the reaction Ru(PhEt)(chd)(g) + 37/2 O2(g) → Ru(s) + 14 CO2(g) + 9 H2O(g), PhEt: ethylbenzene, chd: 1,3-cyclohexadiene
functional: r2SCAN+rVV10//rev-vdW-DF2
remark: this method missed its lab check, putting depositions too far uphill
electronic reaction energy: -76.04 eV
reaction free energy with each gas at 1 bar (200 °C): -77.75 eV
reaction free energy with each gas at 1 bar (300 °C): -78.20 eV
reaction free energy with each gas at 1 bar (400 °C): -78.66 eV

the reaction 10 Ti(CH3)Cl3(g) + 2 SiHCl3(g) + 4 H2(g) → TiSi2(s) + 9 TiCl4(g) + 10 CH4(g)
functional: RPBE//rev-vdW-DF2
remark: this method missed its lab check, putting depositions too far uphill
electronic reaction energy: -11.07 eV
reaction free energy with each gas at 1 bar (200 °C): -10.67 eV
reaction free energy with each gas at 1 bar (300 °C): -10.76 eV
reaction free energy with each gas at 1 bar (400 °C): -10.83 eV

reaction Co(tmeda)Cl2(g) + HCHO(g) → Co(s) + CH3N(CH3)CHCHN(CH3)CH3(g) + CO(g) + H2(g) + 2 HCl(g), tmeda: tetramethylethylenediamine
functional: optB88-vdW//rev-vdW-DF2
remark: this method missed its lab check, putting depositions too far uphill
electronic reaction energy: 2.29 eV
reaction free energy with each gas at 1 bar (200 °C): -0.15 eV
reaction free energy with each gas at 1 bar (300 °C): -0.56 eV
reaction free energy with each gas at 1 bar (400 °C): -0.98 eV

reaction Zr(N(CH3)2)4(g) + 3 [Al(CH3)2Cl]2(g) → ZrAl3(s) + 3 Al(CH3)Cl2(g) + 4 CH3NCH2(g) + 2 H2(g) + 9 CH3(g)
functional: optB88-vdW//rev-vdW-DF2
remark: this method missed its lab check, putting depositions too far uphill
electronic reaction energy: 25.48 eV
reaction free energy with each gas at 1 bar (200 °C): 14.23 eV
reaction free energy with each gas at 1 bar (300 °C): 12.23 eV
reaction free energy with each gas at 1 bar (400 °C): 10.25 eV